Computed values

1. YbGa4 in C2/m: r2SCAN meta-GGA crystallographic density Dx 7.76 g/cm^3
2. Ba1 Te2 Tl2 in R-3m, No. 166: r2SCAN+rVV10 electron effective mass m* 0.41 m_e
3. AgZn in Cm: r2SCAN meta-GGA N_4d(EF) of Ag in states/(eV·Ag atom) 0.032, N_3d(EF) of Zn in states/(eV·Zn atom) 0.004
4. TbEr(PO4)2 in I-4m2: r2SCAN shifted to the HSE06 gap ordinary refractive index at 589 nm 1.72, refractive index at 589 nm for light polarized along c 1.80
5. NaMnBrF2 in P21/m: r2SCAN+U density-of-states mass of conduction electrons 0.42 m_e, 300 K effective density of conduction-band states NC 6.9e+18 per cm³, gap to the next-higher conduction band in the same spin channel 1.17 eV, hole effective mass mp* 16 m_e, density of states effective mass of holes 14 m_e, NV (300 K) 1.4e+21 per cm³
6. Ni1 V1 in Pmma, No. 51: r2SCAN meta-GGA interband part of Im ε(ω) at a photon energy of 3 eV 26, interband part of Im ε(ω) at a photon energy of 5 eV 10
7. C12H11N3O2 in P-1, No. 2: r2SCAN+rVV10 stiffness matrix element C11 31.7 GPa, stiffness matrix element C12 9.5 GPa, stiffness matrix element C13 12.0 GPa, stiffness matrix element C22 15.2 GPa, stiffness matrix element C23 6.0 GPa, stiffness matrix element C33 33.6 GPa
8. C3H3AgN2O3S in P21/c: r2SCAN+rVV10 heat of formation -0.4 eV/atom
9. Hf1 Ir4 La2 Si3 in P-4m2, No. 115: r2SCAN meta-GGA wavelength of the reflectance dip 520 nm, reflectivity at the dip 41 %
10. Ti2MoRh9 in P4/mmm: r2SCAN meta-GGA real part ε1 of the complex permittivity for 633 nm light -0.14, imaginary part of the dielectric function at 633 nm 51
11. Rb5GdO4 in Pmmn: HSE06 hybrid DFT calculated electronic band gap 3.0 eV
12. B1 O6 Sc3 in Cmc2_1, No. 36: r2SCAN meta-GGA energy separation between the two highest valence bands 0.10 eV